{"compound": "ZrTiPd₂Cu₂Al₂", "space_group": "P4̄m2", "system": "+0.75% uniaxial strain along [001]", "method": "r2SCAN", "average lateral strain [%]": -0.308}
{"compound": "Zr₂Si (dizirconium silicide)", "space_group": "I4/mcm", "system": "-2.4% uniaxial strain along [110]", "method": "r2SCAN", "average lateral strain [%]": 0.581}
{"compound": "NaLiBeGeSe₄", "space_group": "I4̄", "system": "+0.5% uniaxial strain along [001]", "method": "HSE06", "average lateral strain [%]": -0.171}
{"compound": "HfPd8", "space_group": "I4/mmm", "system": "+2% uniaxial strain along [001]", "method": "r2SCAN", "average lateral strain [%]": -0.800}
{"compound": "HgMg₂S₂Te", "space_group": "P3m1", "system": "+1% uniaxial strain along [0001]", "method": "r2SCAN", "average lateral strain [%]": -0.290}
{"compound": "Ru₂CoNi₂Al₃", "space_group": "R3m", "system": "+1% uniaxial strain along [1-100]", "method": "PBEsol", "average lateral strain [%]": -0.315}
{"compound": "Ti5Ta", "space_group": "P-62m", "system": "+2.4% uniaxial strain along [0001]", "method": "r2SCAN", "average lateral strain [%]": -0.672}
{"compound": "YIr₂Si₂", "space_group": "P4/nmm", "system": "-1.2% uniaxial strain along [001]", "method": "r2SCAN", "average lateral strain [%]": 0.433}
{"compound": "Zr₂PdCu", "space_group": "P4/mmm", "system": "+2% uniaxial strain along [110]", "method": "r2SCAN", "average lateral strain [%]": -0.799}
{"compound": "rutile vanadium dioxide", "system": "+0.75% uniaxial strain along [110]", "method": "r2SCAN", "average lateral strain [%]": -0.113}
{"compound": "TiNb₁₁", "space_group": "Cmmm", "system": "-2% uniaxial strain along [100]", "method": "r2SCAN", "average lateral strain [%]": 0.907}
{"compound": "Sr₃Cr₂O₈", "space_group": "R3̄m", "system": "+0.75% uniaxial strain along [0001]", "method": "r2SCAN", "average lateral strain [%]": -0.270}
{"compound": "1T-tantalum(IV) sulfide", "space_group": "P3̄m1", "system": "-1.5% uniaxial strain along [11-20]", "method": "r2SCAN+D3(BJ)", "average lateral strain [%]": 0.322}
{"compound": "Ti3Cu4", "space_group": "I4/mmm", "system": "+0.75% uniaxial strain along [110]", "method": "PBEsol", "average lateral strain [%]": -0.175}
{"compound": "Ge2TeSe", "space_group": "P4/mmm", "system": "-1% uniaxial strain along [110]", "method": "r2SCAN+rVV10", "average lateral strain [%]": -0.009}
{"compound": "Ta₅Nb₄", "space_group": "I4/mmm", "system": "+3% uniaxial strain along [001]", "method": "r2SCAN", "average lateral strain [%]": -1.024}